harmonic transition-state theory on optB88-vdW//rev-vdW-DF2 gives the reaction HCOOH* → HCOO* + H* on Ru(10-15) precovered with 1.2 dmpd per nm² (1.69 nm² cell, dmpd: 2,4-dimethylpentadienyl) (remark: the same calculation in rev-vdW-DF2 missed its lab check on clean surfaces' barriers; any barrier to entering the layer is left out) a log10(reaction probability per collision from the gas) at 300 °C, site blocking by the layer ignored of 0.0.
harmonic transition-state theory on optB88-vdW//rev-vdW-DF2 gives the dissociation of adsorbed RhCl(CO)<sub>2</sub> into adsorbed Rh(CO)<sub>2</sub> and Cl on H-precovered Rh(211) (11.2 H atoms per nm²) (simulation cell of 1.07 nm² in the surface plane) (remark: the same calculation in rev-vdW-DF2 missed its lab check on clean surfaces' barriers; the barrier may be too high, as the path starts above the reactants' lowest state; any barrier to entering the layer is left out; may be too fast, as any rise to the separated fragments isn't counted) a log10(reaction probability per collision from the gas) at 300 °C, site blocking by the layer ignored of 0.0.
harmonic transition-state theory on rev-vdW-DF2 gives the reaction N<sub>2</sub>H<sub>4</sub>* → NH<sub>2</sub>NH* + H* on Mo(110) with 1.1 toluene per nm² preadsorbed (simulation cell of 1.75 nm² in the surface plane) (remark: this method missed its lab check on clean surfaces' barriers; any barrier to entering the layer is left out) a log10(reaction probability per collision from the gas) at 300 °C, site blocking by the layer ignored of 0.0.